tetragonal Mg3VRh4 (space group P4/mmm); PET-OMat-S (machine-learned potential); second-order elastic constant C44 69.89 GPa; Hill-averaged Poisson ratio 0.304; polycrystalline longitudinal sound velocity 5.183 km/s; transverse sound velocity v_t of the polycrystalline aggregate 2.748 km/s; Debye temperature derived from elastic moduli 372.0 K
MoVW2Se8 (space group P2); rev-vdW-DF2; average DOS within approximately ±0.4 eV of the Fermi level 0.404 states/eV per atom
orthorhombic TiCoAl4 (space group Amm2), neutral cobalt vacancy, 36-atom cell, from the pure elements; r2SCAN; formation energy 1.29 eV
trigonal Ga3AlP4 (space group P3m1), neutral gallium vacancy (site 6 of 6), 48-atom cell; r2SCAN+D3(BJ) (remark: doubtful); net spin magnetic moment per cell 0.990 μB
herzenbergite (SnS), iridium atom occupying a tin lattice site, 1 in 16; BLYP (remark: doubtful: it includes the strain energy of another functional's geometry); energy of substitution 2.37 eV
Zn7Al (space group C2/m), neutral Al vacancy, 32-atom cell, Al-rich; r2SCAN+D3(BJ) (remark: doubtful); formation energy 0.23 eV
orthorhombic Ba3Pb5 (space group Cmcm), arsenic atom occupying a lead lattice site (11-fold site), 1 in 20; r2SCAN; average DOS within approximately ±0.4 eV of the Fermi level 0.432 states/eV per atom
tetragonal Ir5Ge7 (space group I4mm), neutral iridium on the germanium site (5-fold site), 36-atom cell; SG4; average DOS within approximately ±0.4 eV of the Fermi level 0.454 states/eV per atom
Ca2MgMoO6 (space group Fm-3m); HSE06; computed E_gap 3.44 eV
triclinic Cu5SbAs2Se8 (space group P1), middle pair; r2SCAN; average DOS within approximately ±0.4 eV of the Fermi level 0.438 states/eV per atom
TiNbC (space group R3m), neutral Ti vacancy (site 1 of 2), 24-atom cell; mBEEF; average DOS within approximately ±0.4 eV of the Fermi level 0.568 states/eV per atom
ScS (space group P63/mmc); optB88-vdW; average DOS within approximately ±0.4 eV of the Fermi level 0.602 states/eV per atom
Zr2TiN2 (space group C2/m); PBEsol; V/N 13.2 Å³ per atom
monoclinic As2Se3 (space group C2/m), copper atom occupying an arsenic lattice site (6-fold site), 1 in 12; rVV10; energy of substitution 0.78 eV
rhombohedral Nb4VSn2 (0001) surface (space group R-3m), 13.1 Å film; HSE06; average DOS within approximately ±0.2 eV of the Fermi level 0.450 states/eV per atom; degree of spin polarisation around E_F 11.23 %; maximum local spin moment 1.620 μB
ThRhSb (space group F-43m), (110) surface, 7.0 Å film; TASK; ionization potential (IP) 2.90 eV